formula  space group  functional  result
Sr<sub>2</sub>CuHfSe<sub>5</sub>  Cmc2<sub>1</sub>, orthorhombic  r2SCAN+rVV10  nearest neighbours (Cu–Se) 2.36 Å; nearest neighbours (Hf–Se) 2.65 Å; nearest neighbours (Sr–Se) 3.03 Å
CuAmCl6  C2/m  r2SCAN+rVV10  nearest neighbours (Cu–Cl) 2.31 Å; nearest neighbours (Am–Cl) 2.53 Å
Tl<sub>2</sub>WCl<sub>2</sub>F<sub>4</sub>  C2/m, monoclinic  r2SCAN+U  nearest neighbours (W–F) 1.95 Å; nearest neighbours (W–Cl) 2.45 Å; nearest neighbours (Tl–F) 2.93 Å
SrAlTcO<sub>5</sub>  C2/c, monoclinic  DFT-r2SCAN  nearest neighbours (Al–O) 1.76 Å; nearest neighbours (Tc–O) 1.87 Å; nearest neighbours (Sr–O) 2.53 Å
VMnPd<sub>14</sub>  P4/mmm, tetragonal  DFT-r2SCAN  nearest neighbours (V–Pd) 2.71 Å; nearest neighbours (Pd–Pd) 2.72 Å; nearest neighbours (Mn–Pd) 2.73 Å
Nb<sub>3</sub>Co<sub>3</sub>N  Fd-3m, cubic  DFT-r2SCAN  nearest neighbours (Nb–N) 2.15 Å; nearest neighbours (Co–Co) 2.41 Å
ordered PdIn<sub>0.75</sub>Ga<sub>0.25</sub>  P4/mmm, tetragonal  DFT-r2SCAN  nearest neighbours (Pd–Ga) 2.66 Å; nearest neighbours (Pd–In) 2.82 Å
NiPt<sub>3</sub>  P-6m2, hexagonal  DFT-r2SCAN  nearest neighbours (Ni–Pt) 2.58 Å; nearest neighbours (Pt–Pt) 2.74 Å
Mg<sub>2</sub>NiSn  P6<sub>3</sub>/mmc, hexagonal  DFT-r2SCAN  nearest neighbours (Ni–Sn) 2.57 Å; nearest neighbours (Mg–Ni) 2.76 Å
Sr<sub>2</sub>NiSn<sub>6</sub>  P-3m1, trigonal  DFT-r2SCAN  nearest neighbours (Ni–Sn) 2.63 Å; nearest neighbours (Sr–Sn) 3.45 Å
La<sub>4</sub>CoIn<sub>12</sub>  Im-3m, cubic  DFT-r2SCAN  nearest neighbours (Co–In) 2.61 Å; nearest neighbours (In–In) 3.22 Å; nearest neighbours (La–In) 3.37 Å
Ba<sub>2</sub>CaB<sub>2</sub>S<sub>6</sub>  C2/m, monoclinic  DFT-r2SCAN  nearest neighbours (B–S) 1.81 Å; nearest neighbours (Ca–S) 2.79 Å; nearest neighbours (Ba–S) 3.28 Å
Y5Co2Pd  I4/mcm  DFT-r2SCAN  nearest neighbours (Co–Co) 2.20 Å; nearest neighbours (Y–Co) 2.93 Å; nearest neighbours (Y–Pd) 3.09 Å
Pt<sub>5</sub>CuAg<sub>2</sub>  I4/mmm, tetragonal  DFT-r2SCAN  nearest neighbours (Pt–Cu) 2.71 Å; nearest neighbours (Pt–Pt) 2.71 Å; nearest neighbours (Ag–Ag) 2.76 Å
NbPt<sub>8</sub>Al<sub>2</sub>  C2/m, monoclinic  DFT-r2SCAN  nearest neighbours (Pt–Al) 2.55 Å; nearest neighbours (Nb–Pt) 2.69 Å
LiZn<sub>13</sub>  Fm-3c, cubic  DFT-r2SCAN  nearest neighbours (Zn–Zn) 2.52 Å; nearest neighbours (Li–Zn) 3.49 Å